Computed values

compound & symmetry & case & lab value & theory & remark & result \\
\hline
Mo$_2$TiS$_3$Se$_3$ & #156 & - & - & DFT-LDA & - & density of states within about 0.2 eV of the Fermi level 0.444 states/eV per atom \\
KBa2AgBr6 & R3 & - & - & r2SCAN+SOC & - & volume 38.4 Å³ per atom \\
Ti4PdAg & Cmmm & - & - & GGA-PBEsol & without LO-TO splitting & highest zone-center phonon 305 cm⁻¹ \\
Al$_2$Se$_2$Te & #109 & -3% [100] uniaxial strain & - & r²SCAN & - & volume 28.4 Å³ per atom \\
AlRhF6 & R-3 & - & - & HISS+SOC & - & computed band gap 5.71 eV \\
MgFeF$_6$ & #148 & under biaxial strain of +0.8% in the (0001) plane & - & OFR2 & - & magnetic moment 0.50 μB per atom \\
CdZn$_3$Se$_4$ & #38 & - & - & r²SCAN & - & lowest optical phonon at the zone centre (negative if imaginary) 16.68 cm⁻¹; mean lattice thermal conductivity at 300 K 3.366 W/(m K); mean lattice thermal conductivity at 300 K with a single isotope of each element 3.418 W/(m K) \\
InBiO$_4$ & #15 & - & - & PET-OMat-S (machine-learned potential) & - & volume 13.2 Å³ per atom \\
MgHgTe$_2$ & #115 & - & - & PET-OMAD-S (machine-learned potential) & - & volume 33.9 Å³ per atom \\
NbVB8 & C2/m & at 3 GPa & - & CHGNet 0.3.0 (machine-learned potential) & - & lowest optical phonon at the zone centre (negative if imaginary) 126.2 cm⁻¹ \\
LiScRhSb & F-43m & - & - & GGA-PBEsol & - & hole mass (harmonic mean over directions) 0.375 m_e; shear modulus (Hill average) 62.10 GPa; Young's modulus (Hill average) 158.8 GPa; elastic constant C11 170.6 GPa; elastic constant C12 94.23 GPa \\
Pd$_2$AgZn & #123 & - & - & r²SCAN & - & volume 15.0 Å³ per atom \\
MgSnCu$_3$Ag & #160 & - & - & GGA-PBEsol & - & lowest optical phonon at the zone centre (negative if imaginary) 25.01 cm⁻¹ \\
Ga$_5$N$_2$Sb$_3$ & #44 & - & - & r²SCAN & - & lowest optical phonon at the zone centre (negative if imaginary) -47.73 cm⁻¹ \\
Na$_2$La$_4$Ta$_2$S$_{11}$O & #1 & pressure: 1.5 GPa & - & GGA-PBEsol & - & volume 21.2 Å³ per atom \\
L12 Fe$_3$Ga & - & under +4.5% shear between [001] and [110] & unstrained Fe3Ga (Fm-3m): ordered moment = 1.5 μB (for Fe, 298 K, site A) & rMS-RPBEl & - & density of states within about 0.2 eV of the Fermi level 0.420 states/eV per atom; mean Fermi velocity 3.116 10⁵ m/s; spin polarisation near the Fermi level -56.18 %; largest spin moment on one atom 2.435 μB; energy relative to the unstrained cell 10.57 meV/atom; shear stress 6.263 GPa \\
B2 CoAl & #221 & - & - & DFT-LDA & without LO-TO splitting & highest zone-center phonon 351 cm⁻¹ \\
GaAl$_3$P$_3$Sb & #8 & - & - & PET-OMat-S (machine-learned potential) & - & bulk modulus 67 GPa \\
Rb$_2$Na$_3$LiH$_6$ & #5 & - & - & r²SCAN & - & mean electronic relative permittivity 2.832; long-wavelength refractive index (mean over directions) 1.683 \\
MgTl$_2$SiSe$_4$ & #121 & under biaxial strain of +2% in the (001) plane & - & SCAN & - & energy relative to the unstrained cell 3.511 meV/atom; mean in-plane stress, positive in tension 1.052 GPa \\
RbH & #194 & - & - & r2SCAN+D4 & - & highest zone-centre vibration of the computed cell 800.3 cm⁻¹ \\
A15 Nb$_3$Ge & - & +3% axial strain along [001] at fixed cross-section & - & r²SCAN & - & mean distance to the nearest neighbour 2.634 Å; shortest distance from Nb to its first shell of neighbours 2.495 Å; longest distance from Nb to its first shell of neighbours 3.247 Å \\
tetragonal LaVO$_4$ & #141 & - & - & r²SCAN & - & formation energy -3.33 eV per atom \\
monoclinic Ag$_{2}$Al$_{2}$SSe$_{2}$Te & #5 & (001) plane strained biaxially by -1% & - & GGA-PBEsol & without LO-TO splitting & highest zone-center phonon 412 cm⁻¹ \\